| Compound | Space group | System | Functional | Remark | Result |
|---|---|---|---|---|---|
| bare (111)-oriented Cu | - | band of the C-H stretch of CH bonded to two C and Cu (4 modes per cell) at the reacting site after the step RuCp2 → Ru(C5H5)* + C5H5*, simulation cell of 0.9 nm² | rev-vdW-DF2 | the product may have lower forms | avg. bond length (stretching bonds) 1.092 Å |
| amorphous In-Ga oxide (In:Ga = 1:5) | - | O atom (neighbours Ga at 1.88 Å (which has 4 O), Ga at 1.92 Å (4 O), In at 2.25 Å (5 O); H at 2.25 Å; 2.25 Å from the defect) at interstitial H (charge -1; as H on metal; nearest metals Ga at 1.7 Å, In at 1.8 Å, Ga at 2.3 Å, In at 2.8 Å and Ga at 3.6 Å) | r²SCAN | such values missed their lab check; a learned potential made the glass; usually not the lowest form at this charge | ¹⁷O quadrupolar coupling constant C_Q 6.50 MHz; EFG asymmetry parameter η 0.13 |
| Mo–O bond cleavage in MoO2(OH)-OMoO2OH (a cluster model of MoO3) by H3PO4 in aqueous solution | - | 1 more explicit water molecule(s), etchant 1 M, mechanism in which the metal first takes up the new group | B3LYP-D4/C-PCM | this method missed its lab check; the metal has fewer neighbors than in many solids, so may react far more easily than its film; the metal may hold too few waters; ωB97M-V's barriers on metals are below measured ones; forms with a further bridge, which can be much lower, were left out | ΔG at 25 °C from the lower to the upper of the two points defining the ωB97M-V barrier 23.3 kJ/mol |
| fluorinated wurtzite ZnO(10-10), with 11.9 F per nm² | - | surface Zn atom (bonded to 3 F and O, and to Cl of the adsorbate; 1.4 Å below the adsorbate-free surface's top heavy atom) beside reacted AlCl3 (split into AlCl2 (on F and O) and Cl (on Zn)), coverage 0.75 per nm² | PBEsol ΔSCF on r2SCAN+rVV10 geometries | its lab check passed, but had no case like this; the surface is metastable, as it has a lower form; other products may be lower | Zn 2p3/2 core-level shift with respect to the substrate line 0.64 eV |
| gaseous CuH(hfac) | - | name: (hexafluoroacetylacetonato)hydridocopper | G0W0@ωB97X-D3(BJ)//ωB97X-D3(BJ) | not checked against measurements | ionization energy of occupied level 25, counted from the highest, degenerate levels grouped 17.3 eV; ionization energy of occupied level 26, counted from the highest, degenerate levels grouped 17.7 eV; ionization energy of occupied level 27, counted from the highest, degenerate levels grouped 17.9 eV; ionization energy of occupied level 28, counted from the highest, degenerate levels grouped 18.9 eV; ionization energy of occupied level 29, counted from the highest, degenerate levels grouped 18.9 eV; ionization energy of occupied level 30, counted from the highest, degenerate levels grouped 18.9 eV |
| H3PO4 + SnF3(OSi(OH)3) → SnF3(OP(O)(OH)2) + Si(OH)4 (aqueous phase) | - | in pure water, 1 M undissociated molecules, continuum solvation only | PBE0-D3(BJ)/SMD//B3LYP-D4 | checked against only a few measurements | ΔG at 25 °C 5.4 kJ/mol |
| amorphous SiO2 (densified) | - | one HF molecule, at one cell's bottleneck, in a ring of 9 Si and 9 O atoms, centred 1.9 Å from the nearest atom of the undisturbed glass, closest contact H to O 1.55 Å, at the transition state | r2SCAN+rVV10 | the glass is a bond-switching model; a lower path may be missing | ω_harm of the guest (highest mode, fixed host) 3300 cm⁻¹; harmonic vibrational frequency of the guest's 2nd highest mode with the glass atoms frozen 970 cm⁻¹; ω_harm of the guest (3rd highest mode, fixed host) 720 cm⁻¹; 4th highest harmonic frequency of the guest (host atoms fixed) 330 cm⁻¹; 5th highest harmonic frequency of the guest (host atoms fixed) 250 cm⁻¹ |
| a free-standing (001) film of 6 cation layers cut from antipolar orthorhombic (Pbca) HfO2 | - | indexed on a 10.0 × 5.2 × 5.0 Å cell, bare, doped with 1 Ti for Hf per 52 Å² cell, dopants in the outermost cation layer | PBEsol on r2SCAN+rVV10 geometries | not checked against measurements | solution energy with chemical potentials set by rutile TiO2 and m-HfO2 -0.695 eV per Ti; change in vacuum-level offset upon doping (face nearer the dopants minus far face) -0.49 eV |
| alpha-Al2O3 | R-3c | C on Al's site next to Mg on Al's site, charge +3, spin 3/2, about C1 symmetry, nucleus: O with 3 Al at 1.88 to 2.02 Å, with the most spin | r2SCAN on HSE06 geometries | the ground state is unsure; in a test radical the isotropic part was over 25% off the all-electron value | ¹⁷O hyperfine coupling (A_xx + A_yy + A_zz)/3 -31.5 MHz; axial component of the ¹⁷O hyperfine tensor, (A∥ − A_iso)/2 -35.8 MHz |
| Si0.5Ge0.5(100), dimers OH-terminated on Si and H-terminated on Ge, alternating sides along the row | - | band of the Si-O stretch of OH bonded to Si (mixed with the bend of OH bonded to Si; motion of the slab's own bonds; the higher in wavenumber of 2 such; one mode per cell) at the reacting site before the step O-H* + Hf(NMe2)4 → O-Hf(NMe2)3* + HNMe2, simulation cell of 1.2 nm² | r2SCAN+rVV10 | not checked against measurements; one random arrangement of the alloy | surface-normal component of the infrared intensity per cell 0.8 km/mol |
| bare zinc-blende ZnS(110) | - | surface S atom (bonded to 3 Zn, and to Mo of the adsorbate; 0.2 Å below the adsorbate-free surface's top heavy atom) beside intact adsorbed MoO2Cl2, surface concentration Γ = 0.82 nm⁻² | r2SCAN+rVV10 | - | minimum bond distance r_min(S–Zn) 2.30 Å; maximum S–Zn bond length 2.36 Å; S–Mo bond length to the adsorbate 2.67 Å |
| vanadium mononitride | P-6m2 | point defect Be_V, rich limits from the elemental reference phases or the onset of spontaneous vacancy formation, neglecting secondary compound phases | optB86b-vdW on r2SCAN geometries | not checked against measurements; a structure wasn't relaxed in its final electronic state | heat of solution of bulk beryllium at the V-rich limit 3.51 eV; heat of solution of bulk beryllium at the N-rich limit 0.77 eV |